Within r2SCAN+U, Ag3F5KNa (space group R3m, rhombohedral) is found to have a formation energy of -1.85 eV per atom.
Within DFT-r2SCAN, InKTe2 (space group I4/mcm, tetragonal) is found to have a formation energy of -0.89 eV per atom.
NaCaScF6 (space group P-6) was studied in DFT-r2SCAN, where its formation energy equals -3.96 eV per atom.
lanthanum nickel manganite (La2NiMnO6) (space group P21/c, monoclinic) was studied in r2SCAN+U, where its formation energy equals -2.84 eV per atom.